1. IrAgSrF$_{6}$ (space group #163): r2SCAN meta-GGA electron effective mass for density of states calculations 0.60 m_e, effective density of states in the conduction band at 300 K 1.2e+19 cm^-3, gap to the next-higher conduction band 0.64 eV, m$_{h}$ 11 m_e, hole density-of-states effective mass 18 m_e, N$_{v}$ at 300 K 1.9e+21 cm^-3
2. Sn$_{3}$CuSc$_{3}$ (space group #12): r2SCAN meta-GGA net spin magnetisation including spin-orbit coupling 0.24 μB per formula unit
3. Ti3Mn2Rh (space group P4/mmm): r2SCAN meta-GGA average Bader volume per Ti atom 9.8 Å3, average Bader volume per Mn atom 16.4 Å3, average Bader volume per Rh atom 19.8 Å3
4. Y2RuZn (space group P4/mmm): r2SCAN meta-GGA imaginary part of the interband dielectric function at 3 eV 9.6, imaginary part of the interband dielectric function at 5 eV 10
5. BaZrSiO5 (space group C2/c): r2SCAN meta-GGA computed hydrostatic deformation potential of the lowest direct gap (dE/d ln V) -2.33 eV, hydrostatic bulk modulus 120 GPa
6. CH$_{8}$N$_{4}$O$_{4}$S (space group #2): r²SCAN+rVV10 stiffness coefficient c$_{24}$ -6.8 GPa, stiffness coefficient c$_{25}$ -1.4 GPa, stiffness coefficient c$_{26}$ -4.4 GPa, stiffness coefficient c$_{34}$ -1.7 GPa, stiffness coefficient c$_{35}$ -8.1 GPa, stiffness coefficient c$_{36}$ 2.0 GPa
7. PdSc$_{2}$Si$_{3}$ (space group #191): r2SCAN meta-GGA Drude plasma energy ħΩ_p 3.33 eV, √⟨v_F²⟩ 4.02 ×10⁵ m/s, ρ$_{0}$ × λ 19.1 ×10⁻¹⁶ Ω m², min. plasma freq. 3.28 eV, maximum plasma frequency 3.45 eV, best-axis ρλ 16.8 ×10⁻¹⁶ Ω m²
8. Al$_{5}$HfSc$_{4}$ (space group #123): r2SCAN meta-GGA volume dependence of the magnetic moment, ∂ln m/∂ln V 1.12, hydrostatic bulk modulus 87.6 GPa
9. TaMn$_{2}$Ge (space group #139): r2SCAN meta-GGA 4p-projected electron count per Ge site in the occupied bands 3.2, band center ε_4p − E$_{F}$ of occupied Ge states -4.14 eV
10. GaPd$_{6}$La$_{2}$ (space group #164): r2SCAN meta-GGA R at λ = 450 nm 50 %, R at λ = 550 nm 51 %, R at λ = 633 nm 50 %, R at λ = 650 nm 50 %
11. RhPd$_{2}$O$_{4}$ (space group #12): HSE06 hybrid DFT computed single-spin-channel band gap 1.20 eV
12. Rh$_{2}$RuSc$_{3}$Ge$_{3}$ (space group #38): r2SCAN meta-GGA Ru-site V$_{zz}$ 6.92 ×10²¹ V/m², Ru-site field-gradient asymmetry parameter 0.26, absolute value of the nuclear quadrupole coupling constant of ruthenium 77.0 MHz, frequency of the uppermost Ru NQR line 22.8 MHz, Rh-site V$_{zz}$ 3.79 ×10²¹ V/m², Rh-site field-gradient asymmetry parameter 0.90
13. In$_{2}$NaCsI$_{8}$ (space group #147): r²SCAN+rVV10 Bader partial charge averaged over Cs sites 0.87 e, Bader partial charge averaged over Na sites 0.86 e, Bader partial charge averaged over In sites 1.15 e, Bader partial charge averaged over I sites -0.50 e
14. C$_{28}$H$_{38}$Cl$_{2}$Cu$_{2}$N$_{2}$P$_{2}$PtS$_{2}$ (space group #2): r²SCAN+rVV10 effective mass of electrons at an angle of 3° to the crystallographic a axis 1.4 m_e, electron effective mass at 3° from the normal to the ac plane 3.3 m_e, electron effective mass at 5° from the c axis 22 m_e
15. ZnRh$_{5}$Ti$_{4}$ (space group #123): r2SCAN meta-GGA ΔH$_{f}$ -0.8 eV per atom
16. Ga$_{4}$La$_{2}$Sr (space group #71): r2SCAN meta-GGA Drude plasma energy ħΩ_p 2.14 eV, √⟨v_F²⟩ 3.00 ×10⁵ m/s, ρ$_{0}$ × λ 35.1 ×10⁻¹⁶ Ω m², min. plasma freq. 1.62 eV, maximum plasma frequency 2.86 eV, best-axis ρλ 21.3 ×10⁻¹⁶ Ω m²
17. EuHfP$_{2}$O$_{8}$ (space group #12): r2SCAN meta-GGA separation of the two highest valence bands in the VBM spin channel 0.00 eV
18. Zn$_{4}$CuRhLa$_{2}$ (space group #38): r2SCAN meta-GGA Drude plasma energy ħΩ_p 3.84 eV, √⟨v_F²⟩ 5.02 ×10⁵ m/s, ρ$_{0}$ × λ 17.5 ×10⁻¹⁶ Ω m², min. plasma freq. 2.90 eV, maximum plasma frequency 4.83 eV, best-axis ρλ 11.6 ×10⁻¹⁶ Ω m²
19. Ti$_{2}$Zr$_{3}$ (space group #15): r2SCAN meta-GGA imaginary part of the interband dielectric function at 3 eV 17, imaginary part of the interband dielectric function at 5 eV 7.7
20. Sn$_{2}$HgBr$_{6}$ (space group #12): HSE06 hybrid DFT computed E$_{gap}$ 2.6 eV
21. PdIrZr$_{3}$ (space group #63): r2SCAN meta-GGA average Bader volume per Zr atom 15.7 Å3, average Bader volume per Ir atom 26.1 Å3, average Bader volume per Pd atom 21.1 Å3
22. Au$_{4}$Cs$_{5}$At (space group #87): r2SCAN meta-GGA ΔH$_{f}$ -0.5 eV per atom
23. Y$_{8}$SiTe$_{3}$S$_{3}$ (space group #166): r²SCAN+rVV10 Fermi-level DOS including spin-orbit effects 0.40 per eV per atom
24. Sn$_{2}$IrRhBa (space group #129): r2SCAN meta-GGA Rh–Sn nearest-neighbor distance 2.67 angstrom, Ir–Sn nearest-neighbor distance 2.70 angstrom, Ba–Rh nearest-neighbor distance 3.52 angstrom
25. Ba2NiBiN (space group P4/mmm): r²SCAN+rVV10 Bader partial charge averaged over Ba sites 1.25 e, Bader partial charge averaged over Ni sites 0.15 e, Bader partial charge averaged over Bi sites -1.28 e, Bader partial charge averaged over N sites -1.38 e
26. ZnCuY$_{2}$ (space group #123): r2SCAN meta-GGA Y-site V$_{zz}$ -0.26 ×10²¹ V/m², Y-site field-gradient asymmetry parameter 0.16, Cu-site V$_{zz}$ 0.74 ×10²¹ V/m², Cu-site field-gradient asymmetry parameter 0.00, absolute value of the nuclear quadrupole coupling constant of copper 3.94 MHz, frequency of the uppermost Cu NQR line 1.97 MHz
27. RuBrCl$_{6}$ (space group #15): HSE06 hybrid DFT computed E$_{gap}$ 1.5 eV
28. Ba3PbI2 (space group C2/c): r²SCAN+rVV10 Bader partial charge averaged over Ba sites 1.28 e, Bader partial charge averaged over Pb sites -2.09 e, Bader partial charge averaged over I sites -0.88 e
29. CuNi$_{2}$La$_{5}$ (space group #140): r2SCAN meta-GGA atomic volume 26 Å^3/atom
30. In$_{2}$Pd$_{9}$Mg (space group #123): r2SCAN meta-GGA stiffness coefficient c$_{11}$ 175 GPa, stiffness coefficient c$_{12}$ 145 GPa, stiffness coefficient c$_{13}$ 144 GPa, stiffness coefficient c$_{33}$ 173 GPa, stiffness coefficient c$_{44}$ 67.6 GPa, stiffness coefficient c$_{66}$ 67.7 GPa
31. ZnCuPt$_{2}$Sc$_{2}$ (space group #72): r2SCAN meta-GGA Drude plasma energy ħΩ_p 4.17 eV, √⟨v_F²⟩ 4.77 ×10⁵ m/s, ρ$_{0}$ × λ 14.3 ×10⁻¹⁶ Ω m², min. plasma freq. 3.55 eV, maximum plasma frequency 4.54 eV, best-axis ρλ 12.3 ×10⁻¹⁶ Ω m²
32. rhombohedral Gd2Fe17 (space group R-3m): r2SCAN meta-GGA Bader partial charge averaged over Gd sites 1.46 e, Bader partial charge averaged over Fe sites -0.17 e